Calculated properties

Hg2ZnAu6Pt3 (Cmm2), +2% (100) biaxial strain, out-of-plane dimension fixed / r2SCAN+SOC / electronic DOS in a window of about ±0.4 eV centered on the Fermi energy 0.329 states/eV per atom
CrP4 (Immm) / optB88-vdW / electronic DOS in a window of about ±0.4 eV centered on the Fermi energy 0.501 states/eV per atom / near-EF spin polarization 1.19 % / maximum site-projected spin moment 1.643 μB
ZrHfAl4N4 (P2/m) / r2SCAN+rVV10 / electronic DOS in a window of about ±0.4 eV centered on the Fermi energy 0.273 states/eV per atom
InRhV (P4/nmm) / DFT-r2SCAN (remark: doubtful) / electronic DOS in a window of about ±0.4 eV centered on the Fermi energy 0.708 states/eV per atom
V2CoHfGe2 (I4mm) / DFT-r2SCAN / electronic DOS in a window of about ±0.4 eV centered on the Fermi energy 0.832 states/eV per atom / ω_max(Γ) of the simulation cell 310.8 cm^-1
zinc-blende BiIn / DFT (LDA) / electronic DOS in a window of about ±0.4 eV centered on the Fermi energy 0.123 states/eV per atom / ω_max(Γ) of the simulation cell 149.9 cm^-1
ordered Sc2In0.5Al0.5 (Amm2) / DFT (LDA) / electronic DOS in a window of about ±0.4 eV centered on the Fermi energy 1.188 states/eV per atom
WSe2 (P42/mnm) / DFT-PBEsol / electronic DOS in a window of about ±0.4 eV centered on the Fermi energy 0.585 states/eV per atom / ω_max(Γ) of the simulation cell 295.2 cm^-1